Simulation summary

Pb$_2$ZnSSe$_2$ (Imm2) by DFT (LDA) (remark: doubtful: it includes the strain energy of another functional's geometry) → formation energy -0.50 eV/atom